Computed values

harmonic transition-state theory on rev-vdW-DF2 predicts that the reaction RuOF4* → RuF4* + O* on Ru(0001) precovered with 4.9 C2H5 per nm² (1.02 nm² cell) (remark: this method missed its lab check on clean surfaces' barriers; the layer has a lower arrangement that the search missed; the saddle has no imaginary mode on a rigid slab; the search may have missed a lower arrangement of the layer; any barrier to entering the layer is left out; may be too fast, as any rise to the separated fragments isn't counted) has a log10 of the reaction probability per collision from the gas (300 °C, if the layer doesn't block it) of 0.0.

harmonic transition-state theory on r2SCAN+rVV10//rev-vdW-DF2 gives the reaction Ru(CO)4* → Ru(CO)3* + CO* on Ru/Si-terminated CsCl-type RuSi(110) precovered with 16.5 Ru per nm² (0.97 nm² cell) (remark: the same calculation in rev-vdW-DF2 missed its lab check on clean surfaces' barriers; the program warned about an electronic state; may be too fast, as any rise to the separated fragments isn't counted) a log10 of the reaction probability per collision from the gas (300 °C) of 0.0.

harmonic transition-state theory on RPBE//rev-vdW-DF2 gives Ta(CH₃)₃Cl₂* → Ta(CH₃)₂Cl₂* + CH₃* on Al₃Ta(110) with Al termination and a CH₃CH(CH₂)CH₃ precoverage of 3.6 per nm² (1.4 nm² cell) (remark: may be too fast, as any rise to the separated fragments isn't counted; DFT didn't follow the whole path) a log10 of the reaction probability per collision from the gas (300 °C, if the layer doesn't block it) of -27.8.

harmonic transition-state theory on optB88-vdW//rev-vdW-DF2 gives HCOOH* → HCOO* + H* on Rh(211) already carrying 5.6 × 10¹⁴ Cl adatoms/cm² (1.07 nm² cell) (remark: the same calculation in rev-vdW-DF2 missed its lab check on clean surfaces' barriers; any barrier to entering the layer is left out) a log10 of the reaction probability per collision from the gas (300 °C, if the layer doesn't block it) of -2.3.

harmonic transition-state theory on rev-vdW-DF2 gives the reaction AlH(CH₃)₂* → AlH(CH₃)* + CH₃* on the Al/Ir termination of IrAl(110) precovered by Cl at 7.8 per nm² (1.02 nm² cell) (remark: this method missed its lab check on clean surfaces' barriers; the saddle has no imaginary mode on a rigid slab; the surface itself rearranges; the layer rearranges into a higher form than its reference, and a lower one may exist; the barrier may be too low, as DFT didn't follow the whole path; any barrier to entering the layer is left out) a log10 of the reaction probability per collision from the gas (300 °C, if the layer doesn't block it) of 0.0.

harmonic transition-state theory on RPBE//rev-vdW-DF2 gives the reaction Al(C2H5)3* → Al(C2H5)2* + C2H5* on Al/Rh-terminated RhAl(110) precovered with 3.0 CH2CHCH2 per nm² (1.01 nm² cell) (remark: the barrier may be too high, as the path starts above the reactants' lowest state; no saddle was found on the path; may be too fast, as any rise to the separated fragments isn't counted) a log10 of the reaction probability per collision from the gas (300 °C, if the layer doesn't block it) of -22.2.

harmonic transition-state theory on r2SCAN+rVV10//rev-vdW-DF2 gives MoO₂Br₂* dissociation to MoOBr₂* + O* on CO/Mo(321) with 7.2 CO species/nm² (1.11 nm² cell) (remark: the same calculation in rev-vdW-DF2 missed its lab check on clean surfaces' barriers; the layer rearranges into a higher form than its reference, and a lower one may exist; may be too fast, as any rise to the separated fragments isn't counted) a log10 of the reaction probability per collision from the gas (300 °C, if the layer doesn't block it) of 0.0.

harmonic transition-state theory on RPBE//rev-vdW-DF2 predicts that the reaction HCOOH* → COOH* + H* on Ir(111) precovered with 2.5 Me-amd per nm² (1.61 nm² cell, Me-amd: N,N'-dimethylacetamidinate) (remark: any barrier to entering the layer is left out) has a log10 of the reaction probability per collision from the gas (300 °C, if the layer doesn't block it) of -9.2.

harmonic transition-state theory on RPBE//rev-vdW-DF2 predicts that the reaction Pt(CH3)2(CO)2* → Pt(CH2)(CH3)(CO)2* + H* on Si-terminated PtSi(011) (axes b < a < c) precovered with 2.5 H per nm² (1.58 nm² cell) (remark: may be too fast, as any rise to the separated fragments isn't counted) has a log10 of the reaction probability per collision from the gas (300 °C, if the layer doesn't block it) of -15.9.

harmonic transition-state theory on optB88-vdW//rev-vdW-DF2 predicts that the reaction SiH3N(CH3)2* → N(CH3)2* + SiH3* on Co/Si-terminated CoSi(100) precovered with 0.6 iPr-dad per nm² (1.56 nm² cell, iPr-dad: 1,4-diisopropyl-1,4-diazabutadiene) (remark: the same calculation in rev-vdW-DF2 missed its lab check on clean surfaces' barriers; only an estimate, as no saddle converged; may be too fast, as any rise to the separated fragments isn't counted) has a log10 of the reaction probability per collision from the gas (300 °C, if the layer doesn't block it) of 0.0.

harmonic transition-state theory on rev-vdW-DF2 predicts that the elementary step Ta(CH₃)₃Cl₂* → Ta(CH₂)(CH₃)₂Cl₂* + H* on the Si termination of TaSi₂(10-12) at 17.7 nm⁻² Ta precoverage (1.53 nm² cell) (remark: this method missed its lab check on clean surfaces' barriers; the layer has a lower arrangement that the search missed; may be too fast, as any rise to the separated fragments isn't counted) has a log10 of the reaction probability per collision from the gas (300 °C) of 0.0.

harmonic transition-state theory on r2SCAN+rVV10//rev-vdW-DF2 gives chlorine transfer to the surface (AlCl₃* → AlCl₂* + Cl*) on Al-terminated Al₃Ti(110) with an initial Al adatom density of 17.1 nm⁻² (1.4 nm² cell) (remark: the same calculation in rev-vdW-DF2 missed its lab check on clean surfaces' barriers; may be too fast, as any rise to the separated fragments isn't counted) a log10 of the reaction probability per collision from the gas (300 °C) of 0.0.